Tl16La7UCl40 [Cm, #8] was studied in r2SCAN+rVV10, where its energy of formation equals -2.03 eV per atom.
Hf$_{26}$Co intermetallic [I23, no. 197] was studied in r²SCAN, where its energy of formation equals 0.06 eV per atom.
Within r²SCAN, Sm$_{2}$MgPdO$_{6}$ (samarium magnesium palladium oxide) [P2$_{1}$/c, no. 14] is found to have an energy of formation of -2.71 eV per atom.
Within r2SCAN+U, Cu$_{2}$Ti$_{4}$O$_{9}$ (copper titanium oxide) [C2/m, no. 12] is found to have an energy of formation of -2.68 eV per atom.
Within r2SCAN+rVV10, CsBaTa$_{3}$Ru$_{8}$In$_{2}$Sn$_{5}$ [P-4m2, no. 115] is found to have an energy of formation of -0.34 eV per atom.
TlYZnS$_{3}$ (thallium yttrium zinc sulfide) [Cmcm, no. 63] was studied in r²SCAN, where its energy of formation equals -1.44 eV per atom.
Within PBEsol, AcNiC$_{2}$ (actinium nickel carbide) [Amm2, no. 38] is found to have an energy of formation of -0.19 eV per atom.
Within r2SCAN+rVV10, Ba$_{3}$Ir$_{2}$O$_{9}$ (barium iridium oxide) [R-3c, no. 167] is found to have an energy of formation of -1.97 eV per atom.
Hf14Ti4Os15Au5 [C2/m] (no spin) was studied in r²SCAN, where its energy of formation equals -0.66 eV per atom.
Ni$_{3}$SbAs [Pnma, no. 62] was studied in r²SCAN, where its energy of formation equals -0.18 eV per atom.
Within r²SCAN, Al2Mo3N6 [P6322] is found to have an energy of formation of -0.96 eV per atom.
Zr3Ni12In [P-4m2] was studied in r²SCAN, where its energy of formation equals -0.37 eV per atom.
Ba13LaAcSn13O42 [P1] was studied in PBEsol, where its energy of formation equals -2.35 eV per atom.
Pt4AgAu [C2/m] was studied in r²SCAN, where its energy of formation equals -0.01 eV per atom.
CsNaSc2Ir10Ge4 [P4/mmm] was studied in r²SCAN, where its energy of formation equals -0.42 eV per atom.
Within r²SCAN, Cu4Sc5Zr10N20 [C2/m] is found to have an energy of formation of -1.56 eV per atom.